Computed values

Ag3TeSeS2F [Cm] | r2SCAN (remark: doubtful: the cell and its end members may not have kept one structure) | ΔE_mix vs. R3m Ag3TeS3F and R3m Ag3TeSe3F -3.134 meV per atom